Fe3Al in Fm-3m, -2% biaxial strain in the (111) plane / HSE06 / magnetic moment 1.98 μ_B/atom; vs experiment: unstrained Fe3Al (Fm-3m): saturation moment per atom 1.3 μB
CrGa2 in P6/mmm, #191 / LDA (VWN) / magnetic moment 0.87 μ_B/atom
KSmO2 in R-3m / MS-PBEl / magnetic moment 1.25 μ_B/atom
GdCoPb5 in P4/mmm, +2% biaxial strain in the (001) plane / HISS / magnetic moment 1.29 μ_B/atom
Fe3Co4Si2 in P-3m1 / LDA / magnetic moment 1.26 μ_B/atom
NaCl-type NpN / MS-PBEl / magnetic moment 1.42 μ_B/atom; vs experiment: saturation moment per atom 0.7 μB (NaCl type, extrapolated to 0 K)
Sm3S4 in I-43d / PBEsol / magnetic moment 2.29 μ_B/atom
Ag2MnGeS4 in I-4, #82, collinear up-up-down state / rVV10 / magnetic moment 0.21 μ_B/atom
MnAu5 in Pmmn, -1.2% biaxial strain in the (100) plane / r2SCAN / magnetic moment 0.75 μ_B/atom
Cu6Fe2SnS8 in P-4m2 / PBEsol (remark: not the ground state) / magnetic moment 0.30 μ_B/atom
MnPtCu2 in P4/mmm, #123, under 5 GPa pressure / HSE06 / magnetic moment 1.19 μ_B/atom
MnRh2In in P4/mmm, #123, +1% (001) biaxial strain / HSE06 / magnetic moment 1.22 μ_B/atom
Mn3Sn2 in Pnma, #62, -2.25% (001) biaxial strain / PBEsol / magnetic moment 1.25 μ_B/atom
CuS2O7 in P-1, #2, under 9 GPa pressure / PBEsol+SOC / magnetic moment 0.10 μ_B/atom
CoNi2Rh3Al6 in Pm, #6 / r2SCAN / magnetic moment 0.09 μ_B/atom
Mn2Pd3Ni in C2/m, #12, ε = -2.4% along [010], all other strain components zero / r2SCAN / magnetic moment 1.62 μ_B/atom